acac_ad + H2O_ad → Hacac_ad + OH_ad on the (111) surface of Mo, Hacac: acetylacetone (enol), acac: acetylacetonate by optB88-vdW//rev-vdW-DF2 (remark: not checked against measurements) => ΔE_rxn (species adsorbed separately) -0.01 eV
bare Ru(0001), tetrakis(tert-butoxo)hafnium adsorbed on a full inhibitor layer of 3-hexyne (bound by hexyne → C6H9* + ½ H2; 3.2 per nm²), less one molecule per cell,, 1.57 nm² cell, gas at 10 Pa by transition-state theory on optB88-vdW//r²SCAN+rVV10 (remark: not checked against measurements; with estimated vibrations) => log10 of the equilibrium fractional coverage by the intact molecule at 250 °C, ignoring reactions -7.1
zinc-blende CdS, As_Cd defect, chemical potentials referenced to the elemental phases by r²SCAN with HSE06 band edges (remark: not checked against measurements) => formation energy with the Fermi level at midgap 2.34 eV, preferred defect charge q with the electron chemical potential at mid-gap 1 e
amorphous mixed oxide of indium, gallium and zinc in the atomic proportions 2:1:2, O atom (bonded to 1 In and 2 Ga; 2.43 Å from the defect) at interstitial H (charge -1; as H on metal; nearest metals In at 1.8 Å, In at 2.0 Å, In at 3.0 Å, Ga at 3.0 Å and Zn at 3.2 Å) by HSE06 on r²SCAN geometries (remark: such values missed their lab check; a learned potential made the glass; usually not the lowest form at this charge) => C_Q(¹⁷O) -3.41 MHz
OH-functionalized (0001) surface of 4H-SiC (one Si–OH bond per top Si atom), etch step (*C)3Si(OH) + HF(g) + HF(g) → (*C)2SiF(OH) + *CH + HF(g) (HF breaking the Si-C back bond, with a second HF as the proton's relay), simulation cell of 0.98 nm² by r²SCAN+rVV10 (remark: on the hexagonally stacked one of this polytype's two terraces) => highest occupied orbital energy of the initial slab on the absolute vacuum scale -5.79 eV, E_LUMO (slab, before reaction, vs. vacuum) -3.01 eV, top of the slab's occupied states relative to vacuum at the end of the step, with any evolved gas removed -5.92 eV, lowest unoccupied eigenvalue of the reacted slab, referenced to the vacuum level, with no gas-phase products present -3.19 eV
gas-phase reaction SiMe3(OEt) → SiMe3(OH) + C2H4 by PBE0-D3(BJ) (remark: not checked against measurements) => 298 K reaction enthalpy 69.3 kJ/mol, ΔS(298 K, 1 bar) for the reaction 158 J/(mol K)
C2H4* + O* → CH2CH* + OH* step on the (111) surface of Ni by r²SCAN+rVV10//rev-vdW-DF2 (remark: not checked against measurements) => ΔE_rxn (species adsorbed separately) 0.08 eV
amorphous In-Ga-Zn oxide (In:Ga:Zn = 4:1:1), Ga atom (bonded to 5 O; 3.76 Å from the defect) at interstitial H (charge -1; as a hydroxyl; nearest metals In at 2.3 Å, Zn at 2.4 Å, In at 2.6 Å, In at 2.7 Å and In at 3.4 Å) by DFT-r2SCAN (remark: not checked against measurements; a learned potential made the glass; it may ionize in a larger cell; metals trap two of the electrons, and in HSE06 such forms are almost never as stable as charge +1; includes a lasting rearrangement of the glass; without the cell's charged background, about 0.2 eV higher per unit of positive charge; with the core hole its sign may differ) => Ga 1s binding energy shift in the initial-state approximation, relative to the Ga mean in the pristine film -0.19 eV, initial-state Ga 1s core-level shift (CLS) from the same atom's binding energy in the pristine structure -0.14 eV
gas-phase electron–WSCl collision process yielding the WS⁺ fragment ion, a neutral Cl atom and 2 free electrons by ωB97M-V//ωB97X-D3(BJ) (remark: not checked against measurements) => thermochemical threshold at 0 K 12.28 eV
Y-doped polar orthorhombic HfO2 (Pca2₁) with Y on 6.25% of cation sites and charge-compensating vacancies on 1.56% of O sites, (111) film, -1% epitaxial strain, one Hf30Y2O63 SQS supercell by DFT-r2SCAN (remark: not checked against measurements) => lattice parameter a 5.232 Å, b 5.029 Å, unit-cell dimension along the c axis 5.080 Å
intermediate of the aqueous MoO2(OH)-OMoO2OH + H2PO4⁻ reaction (Mo–O cleavage, MoO3 cluster model), 3 further explicit waters, etchant at 1 mol/L, a path on which the metal first binds the new group; at this point: with the bond whole and a new group other than water on the metal by B3LYP-D4/C-PCM => Mo-O bond distance (bond to the leaving group) 1.897 Å
a-Si3N4 slab carrying 4.3 F and 4.3 NH per nm² of surface, etch step (*N)2SiF2 + HF(g) → (*N)SiF3 + *NH (HF breaking the Si-N back bond; once the site has reacted with 1 HF), 1.16 nm² slab cell, reaction at the Si with starting bonds of 1.58 and 1.58 Å to F and 1.72 and 1.74 Å to N, of which the 1.72 Å one is cleaved by transition-state theory on RPBE//r²SCAN+rVV10 (remark: r2SCAN+rVV10 missed its lab check on barriers; its edge-sharing tetrahedra may be unusually reactive; one patch of a glass that a learned potential made; one site of one small amorphous model; the surface is metastable, as it has a lower form) => decadic logarithm of the barrier-crossing frequency per vacant site in s⁻¹ from the gas at 1 Torr and 25 °C -14.4, decadic logarithm of the barrier-crossing frequency per vacant site in s⁻¹ from the gas at 1 Torr and 250 °C -7.1, decadic logarithm of the barrier-crossing frequency per vacant site in s⁻¹ from the gas at 1 Torr and 600 °C -3.2, log10 of the elementary-step rate constant in s⁻¹ from the adsorbed state at T = 25 °C -6.7
monoclinic HfO2 (P21/c), N on O's site, on the O site with 3 Hf neighbours at a mean 2.08 Å, net spin 1 μB at charge +6 and 0 μB at charge +5, in a metastable form at charge +5 by DD-r²SCAN (remark: it has rearranged away from the named sites; an unsure charge correction; the host itself traps this carrier about as well) => ε(+6/+5) − Ev 0.83 eV, Ec − ε(+6/+5) 5.75 eV
third transition state in the aqueous cleavage of the Si-H bond of Si(AsH2)(SiH3)(OH)-H (a cluster model of silicon with arsenic) by F⁻, 3 further explicit waters, etchant at 1 mol/L, associative path; at this point: H transfer by ωB97M-V/SMD//B3LYP-D4 => IAO net charge q(Si) of the central atom 1.21 e, IAO atomic charge on the departing H atom -0.38 e
Mo/Os(0001) (single adatom) by r²SCAN+rVV10 (remark: this method missed its lab check on metal adatoms) => E_ads (vs. isolated atom, negative = bound) -5.244 eV
α-Al2O3 (R-3c), Ge_Al defect, most stable configuration of each charge state by DD-r²SCAN (remark: not checked against measurements) => lowest principal value of the defect elastic dipole, q = +1, Fermi energy at the valence-band maximum (expansion positive) -0.4 eV, middle of the three eigenvalues of the elastic dipole P, charge state q = +1, Fermi level pinned at the VBM, P > 0 for expansion -0.4 eV, largest elastic dipole eigenvalue at charge +1, Fermi energy at the valence-band maximum (positive if the lattice expands) 7.6 eV
underdense amorphous InGaZnO4 of density 5.24 g/cm³, Ga atom (neighbours O at 1.84, 1.84, 1.90 and 1.92 Å; nearest metal Zn at 3.02 Å; 4.48 Å from the defect) at an O vacancy (charge +1; the missing O was bonded to 1 In and 3 Zn; nearest metals In at 1.9 Å, Zn at 2.3 Å, Zn at 2.3 Å, Zn at 2.5 Å and Ga at 3.8 Å) by HSE06 on r²SCAN geometries (remark: a learned potential made the glass; this form is never the stable one in HSE06) => Ns↑ − Ns↓ in the atom's PAW sphere 0.005 electrons, l = 1 projected spin population in the atom's PAW augmentation sphere 0.005 electrons, d component of the site-projected spin magnetisation (PAW sphere) 0.000 electrons
intermediate in the aqueous cleavage of the Si-H bond of SiH(SiH3)2-H (a cluster model of silicon) by OH⁻, 6 further explicit waters, etchant at 1 mol/L, associative path; at this point: adduct by B3LYP-D4/C-PCM => Si-H bond distance (bond to the leaving group) 1.496 Å, new Si–O bond length 1.852 Å, angle between the newly formed bond and the leaving-group bond 93 degrees
Rh (Fm-3m), B–vacancy complex, B coordinated by 5 Rh, vacancy formation energy included, relative to α-rhombohedral boron by r²SCAN+rVV10 on rescaled r²SCAN geometries (remark: not checked against measurements) => solution energy without ZPE correction 1.13 eV
amorphous mixed oxide of indium, gallium and zinc in the atomic proportions 1:1:4, O atom (bonded to 2 Ga and 1 Zn; 3.18 Å from the defect) at an O vacancy holding two H (charge 0; as two H on metals; the missing O was bonded to 1 In and 3 Zn; nearest metals Zn at 1.9 Å, Zn at 2.1 Å, Zn at 2.3 Å, In at 2.6 Å and Zn at 3.1 Å) by DFT-r2SCAN (remark: not checked against measurements; a learned potential made the glass; with the core hole its sign may differ) => O 1s binding energy shift in the initial-state approximation, relative to the O mean in the pristine film 0.16 eV, initial-state O 1s core-level shift (CLS) from the same atom's binding energy in the pristine structure 0.00 eV
Sc-doped anatase TiO2 (3 Sc substituting for Ti and 1 interstitial Sc per 16 formula units), most stable ordering identified (P1), optimized at zero stress, undistorted anatase axes labeled so that a ≤ b, single-domain state at 0 K and fixed strain by DFT-PBEsol (remark: the same calculation in r2SCAN+rVV10 missed its lab check; the cell is polar, so this may be a frozen ferroelectric's response) => lowest eigenvalue of ε(0) 22.8, second-largest principal static dielectric constant 70.4, max. principal static k-value 71.3
antipolar orthorhombic Pbca Hf0.5Zr0.5O2 with a gadolinium cation fraction of 6.25% and a compensating oxygen-vacancy concentration of 1.56% of O sites, in-plane cell vectors of the polar phase's (111) plane scaled by +1% biaxial strain, own orientation of lowest energy, one special quasi-random Hf15Zr15Gd2O63 cell by DFT (LDA) (remark: not checked against measurements) => smallest pseudocubic lattice constant 5.015 Å, intermediate-length cell edge in the pseudocubic setting 5.065 Å, max(apc, bpc, cpc) 5.225 Å
gas-phase ligand exchange Al(CH3)2Cl + AlCl3 → Al(CH3)Cl2 + Al(CH3)Cl2 by CCSD(T)//ωB97X-D3(BJ) (remark: not checked against measurements) => ΔHr(T = 298 K) -17.2 kJ/mol
gaseous InMeCl⁺, singlet, cation of: chloro(methyl)indium by ωB97X-D3(BJ) => Hirshfeld charge on In 0.97 e, Hirshfeld charge of the methyl ligand 0.11 e, Hirshfeld charge on Cl -0.08 e